First-principles data

r2SCAN gives Fe₅Ni₄Ir₂Ga in P1, triclinic (remark: doubtful) an energy of formation of -0.2 eV per atom.

MS0 gives Nb₂TiVS₆O₂ in C2/m, monoclinic (remark: doubtful: it includes the strain energy of another functional's geometry) an energy of formation of -1.4 eV per atom.

HSE06 predicts that MnCo₅Ga₄ in P4/mmm, tetragonal (remark: doubtful: it includes the strain energy of another functional's geometry) has an energy of formation of -0.1 eV per atom.

r2SCAN gives CsFeS₂O₈ in P-3, trigonal (remark: not the ground state) an energy of formation of -1.7 eV per atom.

PBEsol predicts that Ag₂SiSe₃ in P2₁/c, monoclinic has an energy of formation of -0.2 eV per atom.

r2SCAN predicts that Ca₄TeSF₄ in Cmmm, orthorhombic has an energy of formation of -3.3 eV per atom.

HSE06 gives KRb₂Tl₃I₆ in C2/m, monoclinic an energy of formation of -1.2 eV per atom.

rev-vdW-DF2 gives an isolated sheet of ordered SnS₁.₅Te₀.₅ in C2/m, monoclinic (layer number N = 1) (remark: doubtful: it includes the strain energy of another functional's geometry) an energy of formation of -0.2 eV per atom.

PBEsol predicts that Hf₃MoS₄Te₂Se₂ in Cm, monoclinic has an energy of formation of -1.0 eV per atom.

r2SCAN predicts that CaMgPt₂Al in I-4m2, tetragonal has an energy of formation of -1.0 eV per atom.

PBEsol predicts that Co₂ZnSi in P4/mmm, tetragonal has an energy of formation of -0.4 eV per atom.

r2SCAN predicts that SnSi4C2Ge3 in Imm2 has an energy of formation of 0.3 eV per atom.

SCAN gives Zr8C2SO in C2/m (remark: doubtful: it includes the strain energy of another functional's geometry) an energy of formation of -1.1 eV per atom.

r2SCAN+D3(BJ) gives La₂H₄BrCl in P2/m, monoclinic an energy of formation of -1.4 eV per atom.

LDA gives KNi₂TeSe in Cmcm, orthorhombic (remark: doubtful: it includes the strain energy of another functional's geometry) an energy of formation of -0.5 eV per atom.

HSE06 gives Pd8InSn2 in Immm (remark: doubtful: it includes the strain energy of another functional's geometry) an energy of formation of -0.7 eV per atom.

HSE06 gives Zr3Ti3GeSi2 in P-62m (remark: doubtful: it includes the strain energy of another functional's geometry) an energy of formation of -0.9 eV per atom.

r2SCAN predicts that ordered Zn₀.₄Cd₀.₆Se₀.₁S₀.₁Te₀.₈ in P1, triclinic (remark: doubtful: it includes the strain energy of another functional's geometry) has an energy of formation of -0.6 eV per atom.

BEEF-vdW predicts that Ca3As2P in P-62m (remark: doubtful: it includes the strain energy of another functional's geometry) has an energy of formation of -1.1 eV per atom.

PBEsol predicts that ordered AlAs₀.₇₅P₀.₂₅ in Pm-3m, cubic has an energy of formation of -0.3 eV per atom.

PBEsol predicts that MgHg₂Zn₃Te₆ in Cm, monoclinic has an energy of formation of -0.3 eV per atom.

vdW-DF-C09 gives Ti₂Ru₃Ga in P4/mmm, tetragonal (remark: doubtful: it includes the strain energy of another functional's geometry) an energy of formation of -0.7 eV per atom.

OFR2 gives CuInSe₂ (copper indium selenide) in I-42m, tetragonal an energy of formation of -0.4 eV per atom. When CuInSe2 (I-42d) is measured, the formation enthalpy is -200 kJ/mol.

r2SCAN+SOC gives ordered In₀.₅Ga₀.₅P in Cm, monoclinic (remark: doubtful: it includes the strain energy of another functional's geometry) an energy of formation of -0.4 eV per atom.

r2SCAN gives ordered Zr₀.₂Ti₀.₈ in I4/m, tetragonal an energy of formation of 0.1 eV per atom.

PBEsol predicts that Au₂Sn₃ in P6₃/mmc, hexagonal has an energy of formation of -0.2 eV per atom.

optB88-vdW predicts that W4MoC5 in P-6m2 has an energy of formation of -0.2 eV per atom.

r2SCAN predicts that Mg3Zr4 in P63/m has an energy of formation of 0.0 eV per atom.

r2SCAN+rVV10 predicts that ordered Hf₀.₅Ti₀.₅TaSe₄ in P-1, triclinic has an energy of formation of -1.2 eV per atom.

HSE06 gives Mg₂CdY₃Cu₃ in Amm2, orthorhombic an energy of formation of -0.3 eV per atom.

HSE06 predicts that MgPt4Ni3Pd in Fmm2 (remark: doubtful) has an energy of formation of -0.4 eV per atom.

PET-OMat-S (machine-learned potential) gives AgSnCrSe3 in Cmcm an energy of formation of -0.4 eV per atom.